Computed values

Q: What does r2SCAN+U give for rhombohedral UNpO₄ (R-3m)?
A: The effective DOS Nv (T = 300 K) is 4.7e+20 per cm³, the energy separation to the next valence band of the same spin is 0.12 eV and the E_VBM − E_VBM(opposite spin) is 2.49 eV.

Task: estimate the DFT (r2SCAN) result for tetragonal LiEu(SO₄)₂ (P-4n2).
Answer: effective DOS Nv (T = 300 K) 2e+21 per cm³, energy separation to the next valence band of the same spin 0.00 eV and E_VBM − E_VBM(opposite spin) 0.25 eV

Task: estimate the r2SCAN+U result for tetragonal Zn₃Mn₉O₁₆ (P-4m2).
Answer: effective DOS Nv (T = 300 K) 2.1e+20 per cm³, energy separation to the next valence band of the same spin 0.11 eV and E_VBM − E_VBM(opposite spin) 0.14 eV

Task: estimate the r2SCAN+U result for VO(SeO3) (P21/c).
Answer: effective DOS Nv (T = 300 K) 3.6e+20 per cm³, energy separation to the next valence band of the same spin 0.00 eV and E_VBM − E_VBM(opposite spin) 1.05 eV

Q: What does DFT (r2SCAN) give for rhombohedral Sr₄RhO₆ (R-3c)?
A: The effective DOS Nv (T = 300 K) is 1.5e+20 per cm³, the energy separation to the next valence band of the same spin is 0.00 eV and the E_VBM − E_VBM(opposite spin) is 0.19 eV.

Q: What does r2SCAN+U give for tetragonal Cd₆FeO₈ (I4/mmm)?
A: The effective DOS Nv (T = 300 K) is 2.9e+19 per cm³, the energy separation to the next valence band of the same spin is 0.00 eV and the E_VBM − E_VBM(opposite spin) is 0.09 eV.

Task: estimate the r2SCAN+U result for BaSrLaWO6 (P-1).
Answer: effective DOS Nv (T = 300 K) 2.3e+20 per cm³, energy separation to the next valence band of the same spin 0.01 eV and E_VBM − E_VBM(opposite spin) 2.39 eV

Task: estimate the DFT (r2SCAN) result for orthorhombic Gd₅Y₃O₁₂ (I2₁2₁2₁).
Answer: effective DOS Nv (T = 300 K) 4.9e+20 per cm³, energy separation to the next valence band of the same spin 0.00 eV and E_VBM − E_VBM(opposite spin) 0.03 eV